Computed values

Calculations on K2Ba2SbBi (P4mm, No. 99) with DFT-PBEsol (remark: doubtful) yield a hole effective mass (harmonic mean over directions) of 0.912 m0. Calculations on the Li-Ta-Pt-Zn compound LiTaPtZn (F-43m, No. 216) with DFT (r2SCAN) yield a hole effective mass (harmonic mean over directions) of 0.333 m0, a VRH shear modulus G of 79.86 GPa, a polycrystalline Young's modulus (Hill) of 207.6 GPa, an elastic tensor component C11 of 222.9 GPa and an elastic tensor component C12 of 148.0 GPa.